{"compound": "oxygen vacancy (V_O) in the vicinity of the β-Ga2O3(010)/amorphous SiO2 interface", "system": "0.4 Å into the amorphous SiO2 from interface 1, at a site bonded to 2 Ga + 1 Si", "method": "HSE06", "remark": "one site in one model; shallow levels aren't counted", "stable charge with the Fermi level at the VBM of β-Ga2O3 [e]": 2, "stable charge with the Fermi level at the CBM of β-Ga2O3 [e]": 0.00}